Simulation summary

Calculations on the initial uptake of MoO2Cl2 with no inhibitor on bare Mo(110) versus hydroxylated monoclinic HfO2(-111), with 2.3 terminal OH and 2.3 bridging OH per nm² (precursor at 10 Pa) with transition-state theory on r²SCAN+rVV10 (no better than guessing on published processes) (remark: this method missed its lab check on sticking probabilities; first steps on ideal surfaces, not a film's selectivity; this approach missed its lab check on selectivity; uptake on Mo(110) may be too high) yield a log10 of the uptake rate on Mo(110) over that on crystalline HfO2 (250 °C) of 0.0, a log10 of the uptake rate on Mo(110) over that on crystalline HfO2 (400 °C) of 0.0 and a log10 of the uptake rate on Mo(110) over that on crystalline HfO2 (550 °C) of 0.0.